compound	symmetry	system	theory	remark	result
diamond cubic Si	-	silver at a substitutional site, global-minimum configuration found for each charge state	hybrid DFT (HSE06)	the spin is unsure; a charge isn't stable at this strain	Fermi level above E_V at which the stable charge state changes between -1 and -2, for a hydrostatic volume change of -1.5% 1.146 eV; defect level (-1/-2) above E_v with -2% biaxial strain in the (001) plane, in the energetically preferred orientation 1.137 eV; defect level (-1/-2) above E_v with +2% biaxial strain in the (001) plane, in the energetically preferred orientation 1.093 eV; ε(-1/-2) − E_VBM for the lowest-energy orientation under [110] uniaxial stress at +1% strain 1.128 eV
substitutional Au on the S site in freestanding 2H-WS2 monolayer	-	-	r²SCAN+rVV10+SOC	such values missed their lab check	(+1/0) level relative to the valence band maximum 0.58 eV; (+1/0) level's depth below the conduction band minimum 1.13 eV; defect level ε(+1/0) with respect to the vacuum level -5.14 eV; (0/-1) level relative to the valence band maximum 1.63 eV; (0/-1) level's depth below the conduction band minimum 0.08 eV; defect level ε(0/-1) with respect to the vacuum level -4.09 eV
SiH2N(C(CH3)(NCH3))(CH3)/Si-terminated CoSi2(111)	-	-	RPBE//rev-vdW-DF2	the same calculation in rev-vdW-DF2 missed its lab check	energy of formation from CH4(g), NH3(g), SiH4(g) and H2(g) 4.34 eV
amorphous phase of In-Ga-Zn-O with 1:1:4 cation stoichiometry	-	Zn atom (with a share of the trapped electrons; neighbours O at 1.92, 1.96 and 1.98 Å; nearest metal Ga at 2.41 Å; 2.19 Å from the defect) at interstitial H (charge -1; as a hydroxyl; nearest metals Zn at 2.2 Å, Zn at 2.4 Å, Zn at 2.4 Å, Ga at 2.6 Å and In at 2.9 Å)	DFT (r2SCAN)	a learned potential made the glass; it may ionize in a larger cell; metals trap two of the electrons, and in HSE06 such forms are almost never as stable as charge +1	increase in s-electron count within the atomic sphere relative to the same atom without the defect 0.07
gaseous TaH2Cl3⁺	-	doublet, rearranged, cation of: trichlorodihydridotantalum	ωB97X-D3(BJ)	-	shortest Ta–H interatomic distance 2.194 Å; shortest Ta–Cl interatomic distance 2.202 Å
O vacancy near the interface of monoclinic HfO2(001) on amorphous SiO2	-	0.7 Å into the monoclinic HfO2 layer from interface 1, 2-fold coordinated by Hf	HISS	one site in one model; the same calculation in HSE06 missed its lab check	+2/+1 transition energy with respect to the valence-band top of monoclinic HfO2 4.47 eV; +1/0 transition energy with respect to the valence-band top of monoclinic HfO2 5.15 eV
clean AlN(10-10) with adsorbed C2H4	-	adsorbed as the whole molecule, 1.08 per square nanometre	r²SCAN+rVV10	-	min. d(C–Al), adsorbate C to surface Al 1.97 Å; min. d(C–N), adsorbate C to surface N 1.52 Å; largest C-C bond length change upon adsorption 0.223 Å; largest C-H bond length change, adsorbed minus free molecule 0.014 Å
alpha-quartz GeO2	P3121	Al on Ge's site, with the pure elements as reservoirs	hybrid DFT (HSE06)	not converged with the cell's size; not checked against measurements	charge-state +3 formation energy (E_F at the VB maximum) -4.78 eV
gaseous GaClBr2	-	name: dibromochlorogallium	binary-encounter-Bethe (BEB) theory on Hartree-Fock orbitals with an ωB97M-V threshold	not checked against measurements	total electron-impact ionization cross section Q_ion(12 eV) 0.131 Å²; total electron-impact ionization cross section Q_ion(15 eV) 1.92 Å²; total electron-impact ionization cross section Q_ion(20 eV) 5.32 Å²; total electron-impact ionization cross section Q_ion(30 eV) 9.42 Å²; total electron-impact ionization cross section Q_ion(50 eV) 12.5 Å²; total electron-impact ionization cross section Q_ion(70 eV) 12.9 Å²
CHCHCO/Ni(111)	-	-	optB88-vdW//rev-vdW-DF2	the same calculation in rev-vdW-DF2 missed its lab check	formation energy taking CH4(g), H2O(g) and H2(g) as reference states 3.64 eV
THF-loss channel leading to InBr3⁻ in gas-phase DEA to InBr3·THF	-	thf: tetrahydrofuran	r²SCAN-D4//ωB97X-D3(BJ)	not checked against measurements	thermochemical onset at 0 K -1.45 eV
aqueous silicon oxynitride etch step in which water breaks the Si-N bond of the model cluster Si(NHSiH3)(OSiH3)(OH)-NHSiH3 with the help of H3PO4	-	3 additional explicit H₂O, etchant at 1 mol L⁻¹, associative reaction path	ωB97M-V/SMD//B3LYP-D4	this method missed its lab check	relative Gibbs energy of the pre-reactive complex (25 °C, separated reactants as zero) 31.0 kJ mol⁻¹; first transition-state free energy referenced to the reactants at infinite separation (silicon–oxygen bond formation, 25 °C) 51.2 kJ mol⁻¹; relative Gibbs energy of intermediate 1 (adduct, 25 °C, separated reactants = 0) 38.0 kJ mol⁻¹; Gibbs free energy of the second intermediate (adduct) relative to the separated reactants at 25 °C 27.4 kJ mol⁻¹; G_rel of the 3rd TS (Si-N bond-breaking step, T = 25 °C, zero at isolated reactants) 36.4 kJ mol⁻¹; Gibbs energy ΔG of the post-reactive complex relative to the reactants at infinite separation (25 °C) -29.2 kJ mol⁻¹
gas-phase ion-pair formation e⁻ + MoCl2(NCMe) → MoCl2⁻ + MeCN⁺ + e⁻	-	NCMe: acetonitrile	ωB97M-V//ωB97X-D3(BJ)	not checked against measurements	thermochemical onset at 0 K 11.09 eV
polar orthorhombic (Pca21) ZrO2 with Nb on 12.5% of the cation sites and N on 6.25% of the anion sites	-	stress-free, one quasi-random Zr28Nb4O60N4 cell, uniform polarization reversal with the polar and spacer layers swapping roles	DFT-LDA	not checked against measurements	ferroelectric switching barrier 66.7 meV per formula unit; energy of the polarization-reversed state with respect to the starting state, for a fixed dopant arrangement 36.5 meV per formula unit; P_s = ΔP/2 along the c axis 59.9 μC/cm²
β-phase Ga2O3 (C2/m) at a doping level of 3.2×10²¹ cm⁻³ (F substituting for 5.56% of the O atoms)	-	neutral impurity under periodic boundary conditions, site surrounded by 3 Ga (1 being tetrahedral), site-symmetry group m (C_s), cell held at the undoped r2SCAN lattice, without spin-orbit coupling	HSE06 on r²SCAN geometries	not checked against measurements; another form is close in energy, and other methods may prefer it	free-electron count per dopant 1
a-SiO2 with an OH site density of 4.1 sites/nm²	-	reaction O-H* + MoOCl4 → O-MoOCl3* + HCl at a full inhibitor layer of ethanol (bound by EtOH + OH* → C2H5O* + H2O; 3.4 per nm²), 1.45 nm² supercell, gas pressure 10 Pa	transition-state theory on optB88-vdW//r²SCAN+rVV10	not checked against measurements; one patch of a glass that a learned potential made; the slab has a lower form; with estimated vibrations	log10(net TOF / s⁻¹) at 250 °C, without competing reactions -10.9; log10(net TOF / s⁻¹) at 400 °C, without competing reactions -8.7; log10(net TOF / s⁻¹) at 550 °C, without competing reactions -7.3
aluminum on the boron site in freestanding monolayer h-BN	-	-	r²SCAN+rVV10	-	favoured charge state q for E_F in the middle of the gap 0.00 e
zinc-blende AlAs	F-43m, cubic	aluminum-site lithium, 1E20 defects/cc, defect charge -2, free-carrier scattering off	r²SCAN + T-matrix and Boltzmann transport	this method missed its lab check on dopants that give free carriers; the defect's scattering is probably a little low; the change in the bonds probably reaches beyond the atoms calculated	relative decrease in lattice thermal conductivity κ_L at 300 K 61 %; excess thermal resistivity at 300 K 15 m K/kW
ionization of aqueous C3H4N2 to C3H3N2⁻ and H⁺	-	ligand, in any protonation state: imidazole	ωB97M-V/SMD//B3LYP-D4 with 12 explicit outer waters	the method's mean absolute error on like measurements is 1.1 log units	−log₁₀ K_a (T = 25 °C) 15.5; standard free energy of reaction (ΔG°_r, 25 °C) 88.7 kJ mol⁻¹
the gas-phase dissociative electron attachment e⁻ + Ir(allyl) → Ir + allyl⁻	-	-	PBE0-D3(BJ)//ωB97X-D3(BJ)	not checked against measurements; includes a large, rough spin-orbit shift	thermochemical onset at 0 K 2.60 eV
rhombohedral Sb2Te3	-	ruthenium interstitial defect, under the most favourable growth conditions for the dopant, Δμ_Ru = -0.92 eV relative to the elemental phase	r²SCAN+rVV10 with HSE06 band edges	an unsure finite-size correction; a lower state may be missing; the defect may not keep this charge in a larger cell; not checked against measurements	charge-state +2 formation energy (E_F at the VB maximum) 2.69 eV
amorphous Si3N4 with surface densities of 4.3 NH2 and 4.3 NH per nm²	-	diethyl sulfide adsorbed, supercell area of 1.16 nm²	transition-state theory on HSE06-D3(BJ)//r²SCAN+rVV10	not checked against measurements; one patch of a glass that a learned potential made; the slab has a lower form	Arrhenius activation energy of molecular desorption at 250 °C 0.64 eV; log10 of the first-order rate constant for molecular desorption in s⁻¹ at 150 °C 8.7; log10 of the first-order rate constant for molecular desorption in s⁻¹ at 250 °C 10.1; log10 of the first-order rate constant for molecular desorption in s⁻¹ at 350 °C 11.1; log10 of the first-order rate constant for molecular desorption in s⁻¹ at 450 °C 11.8
amorphous In-Ga oxide (In:Ga = 1:2)	-	O atom (bonded to 1 In and 2 Ga at 1.82 to 2.18 Å), defect-free, quenched sample 1	r²SCAN with semicore states	such values missed their lab check; a learned potential made the glass	¹⁷O quadrupole coupling C_Q (eQV_zz/h) 4.45 MHz
monoclinic HfO2	-	tungsten interstitial defect, charge -1, spin 1/2, about C1 symmetry, nucleus: Hf with 7 O at 2.07 to 2.24 Å, 2.88 Å from the atom with the most spin	PBEsol on HSE06 geometries	hardly checked against measurements for such a metal; the isotropic part lacks core polarization	isotropic hyperfine coupling constant of ¹⁷⁷Hf -4.74 MHz; ¹⁷⁷Hf anisotropic hyperfine parameter b (A∥ = a + 2b) -0.93 MHz
amorphous phase of In-Ga-Zn-O with 5:1:3 cation stoichiometry	-	O atom (bonded to 2 In and 2 Zn; 3.74 Å from the defect) at an O vacancy holding one H (charge -1; as H on metal; the missing O was bonded to 1 Ga and 2 Zn; nearest metals In at 1.6 Å, In at 1.8 Å, Zn at 1.9 Å, Zn at 3.5 Å and In at 3.6 Å)	DFT (r2SCAN)	such values missed their lab check; a learned potential made the glass; it may ionize in a larger cell; metals trap two of the electrons, and in HSE06 such forms are almost never as stable as charge +1	¹⁷O quadrupole coupling C_Q (eQV_zz/h) -1.63 MHz; η (EFG) 0.41
gaseous GeOI⁺	-	singlet, rearranged, cation of: iodooxogermanium	ωB97X-D3(BJ)	-	Hirshfeld charge of the germanium atom 0.79 e; Hirshfeld charge of the oxygen atom -0.24 e; Hirshfeld charge of the iodine atom 0.45 e
nitrogen substituting for oxygen in amorphous indium gallium oxide with In:Ga = 3:1	-	threefold O site in the pristine host, with Ga at 1.82 Å and In at 2.23 and 2.24 Å	HISS	a learned potential made the glass; not checked against measurements, and a related check on crystals missed; a single hole may be bound too weakly; one site in one model	U_eff 0.18 eV
the reaction MoCp(CO)(NO)* → MoCp(CO)* + NO* on Mo(110)	-	-	harmonic transition-state theory on r²SCAN+rVV10//rev-vdW-DF2	the same calculation in rev-vdW-DF2 missed its lab check on barriers; close to its periodic image, so may depend on the cell's size; an earlier saddle may be higher	log10 of the reverse reaction rate per site in s⁻¹ at unit coverages and 300 °C 7.3
single adatom of Co on Cu(111) with one quarter of its top-layer sites taken by Si	-	-	r²SCAN+rVV10	this method missed its lab check on metal adatoms; the added element's arrangement is assumed	energy change on adsorbing an isolated atom on the surface (negative if bound) -3.148 eV
RhSi	Pnma, orthorhombic	rhodium-on-silicon antisite	RPBE + defect scattering theory	not checked against measurements; only the initial slope, as a whole at.% may add far less	orientationally averaged specific residual resistivity (dilute limit) 282 μΩ cm per at.%
reaction Ir(acac)(CO)2* → Ir(CO)2* + acac* on Ir(111) precovered with 7.4 Si per nm²	-	1.61 nm² cell, acac: acetylacetonate	r²SCAN+rVV10//rev-vdW-DF2	the same calculation in rev-vdW-DF2 missed its lab check on clean surfaces' barriers	E_a from the adsorbed reactant 0.84 eV; E_TS relative to the gas-phase reactant -1.95 eV; change in apparent activation energy relative to the clean surface, both measured from the gas phase 0.45 eV
amorphous Al2O3 with 7.2 OH per nm²	-	reaction O-[C3H9Si]* + MoCl5 → O-MoCl4* + [C3H9Si]Cl at a full inhibitor layer of (dimethylamino)trimethylsilane (bound by SiMe3(NMe2) + H* → SiC3H9* + C2H7N; 2.7 per nm²), less one molecule per cell,, 1.11 nm² cell, gas at 10 Pa	transition-state theory on optB88-vdW//r²SCAN+rVV10	not checked against measurements; one patch of a glass that a learned potential made; the slab has a lower form; with estimated vibrations	log10(net TOF / s⁻¹) at 250 °C, without competing reactions -2.2; log10(net TOF / s⁻¹) at 400 °C, without competing reactions -0.1; log10(net TOF / s⁻¹) at 550 °C, without competing reactions 0.0